DFT results

r2SCAN + T-matrix and Boltzmann transport predicts that Ba on C's site in C (Fd-3m) (neutral) (remark: this method missed its lab check) has a phonon thermal conductivity at room temperature and a defect density of 1 × 10¹⁷ cm⁻³ of 2300 W/(m K), a 300 K lattice thermal conductivity at a defect density of 1E18 cm-3 of 2080 W/(m K), a lattice thermal conductivity (LTC) with 1 × 10^19 defects/cm^3 at room temperature of 1250 W/(m K) and a lattice thermal conductivity κL (300 K, 1e20 defects/cm³) of 361 W/(m K).
PBEsol (partly with r2SCAN force constants) + T-matrix and Boltzmann transport gives Mo on Al's site in α-Al2O3 (R-3c) (charge +3, no free-carrier scattering, 1e20 defects/cm³, averaged over directions) (remark: the same calculation in r2SCAN missed its lab check on dopants that give free carriers; may not be converged in the phonon mesh) a κ_lat at room temperature with the defects modeled as pure mass disorder of 29.5 W/(m K).
r2SCAN + T-matrix and Boltzmann transport predicts that the point defect Cᵢ in aluminum nitride ([defect] = 1×10²⁰ cm⁻³, q = -2, ignoring scattering from mobile carriers) (remark: this method missed its lab check on dopants that give free carriers; the defect's scattering is probably a little low) has a κL (⊥ c, 300 K) of 148 W/(m K) and a κph(300 K) along c of 131 W/(m K).
r2SCAN + T-matrix and Boltzmann transport predicts that the point defect Ni_C in 4H-silicon carbide (polytype 4H, site C(k), defect charge +2, Ni relaxed off-site (akin to interstitial + adjacent vacancy), scattering by free carriers excluded, direction-averaged) (remark: this method missed its lab check on dopants that give free carriers; the defect's scattering is probably a little low) has a phonon thermal conductivity at room temperature and a defect density of 1 × 10¹⁷ cm⁻³ of 426 W/(m K), a 300 K lattice thermal conductivity at a defect density of 1E18 cm-3 of 402 W/(m K), a lattice thermal conductivity (LTC) with 1 × 10^19 defects/cm^3 at room temperature of 295 W/(m K) and a lattice thermal conductivity κL (300 K, 1e20 defects/cm³) of 135 W/(m K).
r2SCAN + T-matrix and Boltzmann transport predicts that P on As's site in zinc-blende AlAs (F-43m) (neutral) (remark: this method missed its lab check) has a phonon thermal conductivity at room temperature and a defect density of 1 × 10¹⁷ cm⁻³ of 100 W/(m K), a 300 K lattice thermal conductivity at a defect density of 1E18 cm-3 of 99.6 W/(m K), a lattice thermal conductivity (LTC) with 1 × 10^19 defects/cm^3 at room temperature of 92.5 W/(m K), a lattice thermal conductivity κL (300 K, 1e20 defects/cm³) of 64.0 W/(m K) and a lattice thermal conductivity κL (300 K, 1e21 defects/cm³) of 28.2 W/(m K).
PBEsol (partly with r2SCAN force constants) + T-matrix and Boltzmann transport predicts that Zr on In's site in zinc-blende InP (F-43m) (charge +1, no free-carrier scattering) (remark: the same calculation in r2SCAN missed its lab check on dopants that give free carriers; the defect's scattering is probably a little low) has a phonon thermal conductivity at room temperature and a defect density of 1 × 10¹⁷ cm⁻³ of 51.0 W/(m K), a 300 K lattice thermal conductivity at a defect density of 1E18 cm-3 of 49.8 W/(m K), a lattice thermal conductivity (LTC) with 1 × 10^19 defects/cm^3 at room temperature of 41.6 W/(m K), a lattice thermal conductivity κL (300 K, 1e20 defects/cm³) of 22.8 W/(m K) and a lattice thermal conductivity κL (300 K, 1e21 defects/cm³) of 10.1 W/(m K).
r2SCAN + T-matrix and Boltzmann transport predicts that the point defect Ta_Hf in baddeleyite-type hafnia (defects of charge +1, no scattering by free electrons or holes, mean over crystal directions) (remark: this method missed its lab check on dopants that give free carriers; the defect's scattering is probably a little low; the change in the bonds probably reaches beyond the atoms calculated; the host's anharmonic force constants fit less well than usual) has a phonon thermal conductivity at room temperature and a defect density of 1 × 10¹⁷ cm⁻³ of 13.0 W/(m K), a 300 K lattice thermal conductivity at a defect density of 1E18 cm-3 of 13.0 W/(m K), a lattice thermal conductivity (LTC) with 1 × 10^19 defects/cm^3 at room temperature of 13.0 W/(m K), a lattice thermal conductivity κL (300 K, 1e20 defects/cm³) of 12.8 W/(m K) and a lattice thermal conductivity κL (300 K, 1e21 defects/cm³) of 11.1 W/(m K).
HSE06 (partly with r2SCAN force constants) + T-matrix and Boltzmann transport predicts that the point defect Ca_In in indium arsenide ([defect] = 1×10²⁰ cm⁻³, q = -1, ignoring scattering from mobile carriers) (remark: the same calculation in r2SCAN missed its lab check on dopants that give free carriers) has a κ_lat at room temperature with the defects modeled as pure mass disorder of 22.8 W/(m K).
PBEsol (partly with r2SCAN force constants) + T-matrix and Boltzmann transport predicts that the point defect Feᵢ in β-gallium(III) oxide (C2/m, monoclinic) (charge state +1, 3 unpaired electrons, free-carrier scattering neglected, defect concentration 1 × 10²⁰ cm⁻³, directionally averaged) (remark: the same calculation in r2SCAN missed its lab check on dopants that give free carriers; the defect's scattering is probably a little low; leaves out scattering by the defect's spin or reorientation; rough, as an atom is too loosely held to be harmonic) has a lattice thermal conductivity at room temperature with defect scattering from force-constant changes only (defect mass neglected) of 12.8 W/(m K).
r2SCAN + T-matrix and Boltzmann transport predicts that Ru on B's site in cubic BAs (F-43m) (charge +1, no free-carrier scattering, 1e20 defects/cm³) (remark: this method missed its lab check on dopants that give free carriers) has a κ_lat at room temperature with the defects modeled as pure mass disorder of 164 W/(m K) and a lattice thermal conductivity κL at room temperature including only the force-constant perturbation of the defect of 204 W/(m K).
r2SCAN + T-matrix and Boltzmann transport predicts that the point defect La_Mg in magnesium oxide ([defect] = 1×10²⁰ cm⁻³, q = +1, ignoring scattering from mobile carriers) (remark: this method missed its lab check on dopants that give free carriers; the defect's scattering is probably a little low) has a 300 K lattice thermal conductivity with phonon MFPs boundary-limited to 20 nm of 14.8 W/(m K), a 300 K lattice thermal conductivity with phonon MFPs boundary-limited to 100 nm of 21.5 W/(m K) and a 300 K lattice thermal conductivity with phonon MFPs boundary-limited to 1000 nm of 27.4 W/(m K).
HSE06 (partly with r2SCAN force constants) + T-matrix and Boltzmann transport gives Hf on Sn's site in rutile SnO2 (P42/mnm) (neutral, averaged over directions) (remark: the same calculation in r2SCAN missed its lab check) a phonon thermal conductivity at room temperature and a defect density of 1 × 10¹⁷ cm⁻³ of 47.7 W/(m K), a 300 K lattice thermal conductivity at a defect density of 1E18 cm-3 of 47.6 W/(m K), a lattice thermal conductivity (LTC) with 1 × 10^19 defects/cm^3 at room temperature of 46.4 W/(m K), a lattice thermal conductivity κL (300 K, 1e20 defects/cm³) of 39.2 W/(m K) and a lattice thermal conductivity κL (300 K, 1e21 defects/cm³) of 23.1 W/(m K).
HSE06 (partly with r2SCAN force constants) + T-matrix and Boltzmann transport gives Na on Ga's site in ZnInGaO4 (R3m) (ordered model, charge -2, no free-carrier scattering, 1e20 defects/cm³, averaged over directions) (remark: the same calculation in r2SCAN missed its lab check on dopants that give free carriers; the defect's scattering is probably a little low; the real, disordered material conducts heat much less well) a 300 K lattice thermal conductivity with phonon MFPs boundary-limited to 20 nm of 5.25 W/(m K), a 300 K lattice thermal conductivity with phonon MFPs boundary-limited to 100 nm of 9.13 W/(m K) and a 300 K lattice thermal conductivity with phonon MFPs boundary-limited to 1000 nm of 15.3 W/(m K).
HSE06 (partly with r2SCAN force constants) + T-matrix and Boltzmann transport gives the point defect As_Si in beta-silicon nitride (q = -1, As relaxed into a vacancy–As_i-like complex, phonon–electron scattering omitted, n_def = 1 × 10^20 cm^-3) (remark: the same calculation in r2SCAN missed its lab check on dopants that give free carriers; the defect's scattering is probably a little low; may not be converged in the phonon mesh; this method makes the pure crystal's conductivity far too high) a κL (⊥ c, 300 K) of 65.1 W/(m K) and a κph(300 K) along c of 115 W/(m K).
HSE06 (partly with r2SCAN force constants) + T-matrix and Boltzmann transport predicts that P on Ga's site in zinc-blende GaAs (F-43m) (neutral) (remark: the same calculation in r2SCAN missed its lab check; from a small supercell, whose images affect the defect strongly; the force constants are rough) has a phonon thermal conductivity at room temperature and a defect density of 1 × 10¹⁷ cm⁻³ of 45.7 W/(m K), a 300 K lattice thermal conductivity at a defect density of 1E18 cm-3 of 42.4 W/(m K), a lattice thermal conductivity (LTC) with 1 × 10^19 defects/cm^3 at room temperature of 31.7 W/(m K), a lattice thermal conductivity κL (300 K, 1e20 defects/cm³) of 16.3 W/(m K) and a lattice thermal conductivity κL (300 K, 1e21 defects/cm³) of 4.94 W/(m K).
r2SCAN + T-matrix and Boltzmann transport gives substitutional erbium on the indium site in cubic In₂O₃ (C2-symmetric In site, neutral) (remark: this method missed its lab check) a phonon thermal conductivity at room temperature and a defect density of 1 × 10¹⁷ cm⁻³ of 13.4 W/(m K), a 300 K lattice thermal conductivity at a defect density of 1E18 cm-3 of 13.4 W/(m K), a lattice thermal conductivity (LTC) with 1 × 10^19 defects/cm^3 at room temperature of 13.4 W/(m K), a lattice thermal conductivity κL (300 K, 1e20 defects/cm³) of 12.8 W/(m K) and a lattice thermal conductivity κL (300 K, 1e21 defects/cm³) of 10.3 W/(m K).
HSE06 (partly with r2SCAN force constants) + T-matrix and Boltzmann transport gives the point defect Ta_Ge in zinc-blende Ge₀.₅Si₀.₅ (ordered cell, defect charge -1, 2S = 2, no phonon scattering by free carriers) (remark: the same calculation in r2SCAN missed its lab check on dopants that give free carriers; leaves out scattering by the defect's spin or reorientation; from a small supercell, whose images affect the defect strongly; the real, disordered material conducts heat much less well) a phonon thermal conductivity at room temperature and a defect density of 1 × 10¹⁷ cm⁻³ of 131 W/(m K), a 300 K lattice thermal conductivity at a defect density of 1E18 cm-3 of 120 W/(m K), a lattice thermal conductivity (LTC) with 1 × 10^19 defects/cm^3 at room temperature of 85.4 W/(m K), a lattice thermal conductivity κL (300 K, 1e20 defects/cm³) of 39.3 W/(m K) and a lattice thermal conductivity κL (300 K, 1e21 defects/cm³) of 13.4 W/(m K).